| Crystal | Symmetry | Case | Theory | Atomic volume [Å³ per atom] |
|---|---|---|---|---|
| InB6N4As3 | Imm2 | - | GGA-PBEsol | 10.2 |
| ZnFeSr2O6 | Fm-3m | - | r²SCAN | 11.6 |
| Sc2VPO8 | Amm2 | - | SevenNet-0 (machine-learned potential) | 12.8 |
| ordered Mg0.5Zn0.5Se | R3m | (10-10)-plane biaxial strain: +1.6% | PET-MAD-S 1.6+D3(BJ) (machine-learned potential) | 24.5 |